Simulation summary

| crystal | symmetry | functional | net magnetic moment μ [μB/atom] |
|---|---|---|---|
| ReNi2 | Immm, orthorhombic | r²SCAN | 0.00 |
| MgZr3Bi2 | P-4m2 | r2SCAN+rVV10 | 0.00 |
| AgIn31Sn8S32 | R3 | HSEsol | 0.00 |
| Pd2CuSb | Fm-3m, cubic | r²SCAN | 0.00 |
| NaBaInS3 | Cmcm, orthorhombic | r2SCAN+rVV10 | 0.00 |
| TaHS2 | R3m | r2SCAN+rVV10 | 0.00 |
| Sc2C | P-3m1, trigonal | PBEsol | 0.00 |
| WMnB | Pnma, orthorhombic | r²SCAN | 0.64 |